First-principles data

In the lab, Si2ON2 (Cmc21) shows a formation enthalpy of -887.5 kJ/mol (sinoite, 298.15 K). At the r2SCAN meta-GGA level, Si2ON2 [Cmc21] shows a ΔE_f of -1.79 eV atom⁻¹.
According to GGA-PBE, Na₆GeAs [P6̄m2] has a ΔE_f of -0.21 eV atom⁻¹.
At the r²SCAN+rVV10 level, Sn₃(P₂S₆)S [R3] shows a ΔE_f of -0.30 eV atom⁻¹.
According to r²SCAN+rVV10, Cs₂CuFeBr₆ [I4/mmm] has a ΔE_f of -1.21 eV atom⁻¹.